## Pd6AuAs (palladium gold arsenide) (space group C2/m, #12)
r2SCAN meta-GGA results
ε_1 at 633 nm: -8.4
imaginary part of the dielectric function at 633 nm: 18

## Ti3VIn2 intermetallic (space group P-3m1, #164)
r2SCAN meta-GGA results
ε_1 at 633 nm: 7.5
imaginary part of the dielectric function at 633 nm: 22

## La5Se6 (lanthanum selenide) (space group C2/m, #12)
r2SCAN+rVV10 results
ε_1 at 633 nm: 3.2
imaginary part of the dielectric function at 633 nm: 1.8

## Ba4PtCu3 intermetallic (space group Pmm2, #25)
r2SCAN meta-GGA results
ε_1 at 633 nm: -3.1
imaginary part of the dielectric function at 633 nm: 11

## ScHfGe (scandium hafnium germanide) (space group P4/nmm, #129)
r2SCAN meta-GGA results
ε_1 at 633 nm: 10
imaginary part of the dielectric function at 633 nm: 20

## HfPt2Zn (space group Fm-3m)
r2SCAN meta-GGA results
ε_1 at 633 nm: -8.4
imaginary part of the dielectric function at 633 nm: 4.2

## NiRhIr2 intermetallic (space group I-4m2, #119)
r2SCAN meta-GGA results
ε_1 at 633 nm: -25
imaginary part of the dielectric function at 633 nm: 43

## Mg10Ag3Ga3 (space group P-62m)
r2SCAN meta-GGA results
ε_1 at 633 nm: -28
imaginary part of the dielectric function at 633 nm: 24

## CaPt2O6 (calcium platinum oxide) (space group P-31m, #162)
r2SCAN meta-GGA results
ε_1 at 633 nm: 4.4
imaginary part of the dielectric function at 633 nm: 0.94

## CrMn5Co2 (space group I4/mmm)
r2SCAN meta-GGA results
ε_1 at 633 nm: 8.5
imaginary part of the dielectric function at 633 nm: 25

## PtCu2Au (space group P4/mmm)
r2SCAN meta-GGA results
ε_1 at 633 nm: -8.6
imaginary part of the dielectric function at 633 nm: 18

## Mg3Al2 (space group Cmmm)
r2SCAN meta-GGA results
ε_1 at 633 nm: -29
imaginary part of the dielectric function at 633 nm: 15

## YWN2 (yttrium tungsten nitride) (space group Pnma, #62)
r2SCAN meta-GGA results
ε_1 at 633 nm: 9.1
imaginary part of the dielectric function at 633 nm: 8.9

## ordered Ba0.25Sr0.75Mg2 (space group R3m, #160)
r2SCAN meta-GGA results
ε_1 at 633 nm: -12
imaginary part of the dielectric function at 633 nm: 6.8

## Ba8IrPdPt2 intermetallic (space group Cmmm, #65)
r2SCAN meta-GGA results
ε_1 at 633 nm: -2.8
imaginary part of the dielectric function at 633 nm: 8.8

## VFe5 (space group P4/mmm)
r2SCAN meta-GGA results
ε_1 at 633 nm: -0.10
imaginary part of the dielectric function at 633 nm: 23

## Ba2Zn4AlGe3 (space group P-4m2)
r2SCAN meta-GGA results
ε_1 at 633 nm: 7.3
imaginary part of the dielectric function at 633 nm: 20

## BaPt4Zn6 intermetallic (space group P-6m2, #187)
r2SCAN meta-GGA results
ε_1 at 633 nm: -12
imaginary part of the dielectric function at 633 nm: 19

## Y3MgRhPt2Zn2 (space group Amm2, #38)
r2SCAN meta-GGA results
ε_1 at 633 nm: -7.5
imaginary part of the dielectric function at 633 nm: 14

## SrPdCuSb2 (strontium palladium copper antimonide) (space group P4/nmm, #129)
r2SCAN meta-GGA results
ε_1 at 633 nm: -4.9
imaginary part of the dielectric function at 633 nm: 7.1

## Ra3Mg2As4 (radium magnesium arsenide) (space group C2/m, #12)
r2SCAN+rVV10 results
ε_1 at 633 nm: 12
imaginary part of the dielectric function at 633 nm: 2.8

## NiRh2InC (space group P4/mmm)
r2SCAN meta-GGA results
ε_1 at 633 nm: 2.3
imaginary part of the dielectric function at 633 nm: 15

## LaAu9Sn2 intermetallic (space group R-3m, #166)
r2SCAN meta-GGA results
ε_1 at 633 nm: -5.1
imaginary part of the dielectric function at 633 nm: 20

## Mg2Co3Zn intermetallic (space group R-3m, #166)
r2SCAN meta-GGA results
ε_1 at 633 nm: -6.3
imaginary part of the dielectric function at 633 nm: 18

## C15 UMn2
r2SCAN meta-GGA results
ε_1 at 633 nm: -7.5
imaginary part of the dielectric function at 633 nm: 29

## Ca2Pt4Ge3As (space group P-4m2)
r2SCAN meta-GGA results
ε_1 at 633 nm: -8.9
imaginary part of the dielectric function at 633 nm: 13

## Zr3RuIr2Ga3 (space group P-62m)
r2SCAN meta-GGA results
ε_1 at 633 nm: 17
imaginary part of the dielectric function at 633 nm: 13

## RhPd3Sn4 intermetallic (space group Pm, #6)
r2SCAN meta-GGA results
ε_1 at 633 nm: 1.0
imaginary part of the dielectric function at 633 nm: 23

## NbV5Mo4 (space group P4/mmm)
r2SCAN meta-GGA results
ε_1 at 633 nm: -0.69
imaginary part of the dielectric function at 633 nm: 29

## TaCo4B2 (tantalum cobalt boride) (space group Cmmm, #65)
r2SCAN meta-GGA results
ε_1 at 633 nm: -5.8
imaginary part of the dielectric function at 633 nm: 23

## TiTa2W intermetallic (space group Fm-3m, #225)
r2SCAN meta-GGA results
ε_1 at 633 nm: -1.2
imaginary part of the dielectric function at 633 nm: 12

## TbZnSn2 intermetallic (space group P4/nmm, #129)
r2SCAN meta-GGA results
ε_1 at 633 nm: 4.9
imaginary part of the dielectric function at 633 nm: 24